We ran r²SCAN on BiRuO4 (Cmcm) and found that its magnetization M is 0.0 μB/atom.
We ran r²SCAN+U on the potassium protactinium vanadium oxide K₂PaV₂O₇ (C2/m) and found that its magnetization M is 0.2 μB/atom.
When ZrTaCo2Ir2Zn2 (P-4m2) is calculated with r²SCAN, the magnetization M is 0.0 μB/atom.
We ran r²SCAN+rVV10 on the sodium europium bismuth antimonide Na₃Eu₃Bi₂Sb (P-62m) and found that its magnetization M is 0.0 μB/atom.
We ran r²SCAN+U+rVV10 on Cs2NaCrCl6 (Fm-3m) and found that its magnetization M is 0.0 μB/atom.
We ran r²SCAN on CaLaCo4P4 (P4/mmm) and found that its magnetization M is 0.3 μB/atom.
When ordered Sc₄.₅Al₁.₅N (P-3m1) is calculated with r²SCAN, the magnetization M is 0.1 μB/atom.
When intermetallic FeRh₂Ir (Cmmm) is calculated with r²SCAN, the magnetization M is 0.0 μB/atom.
We ran r²SCAN on the barium iridium oxide Ba₄IrO₆ (R-3c) and found that its magnetization M is 0.0 μB/atom.
We ran r²SCAN+U on ZnCuBi₂Ba₂F₁₄ (C2/c) and found that its magnetization M is 0.1 μB/atom.
We ran r²SCAN on intermetallic TiNb₂Sn (Ama2) and found that its magnetization M is 0.0 μB/atom.
We ran r²SCAN+U on the manganese indium fluoride MnInF₃ (Ama2) and found that its magnetization M is 0.0 μB/atom.